Computed values

According to TASK, a Ca<sub>2</sub>VO<sub>4</sub>(010) slab (Pbam, orthorhombic) (9.2 Å thick film) has a highest spin moment of any atom of 1.133 μB.
According to PBEsol, a SrMn<sub>2</sub>F<sub>6</sub>(010) slab (C2/m, monoclinic) (8.1 Å thick film) (remark: not the ground state) has a highest spin moment of any atom of 4.304 μB.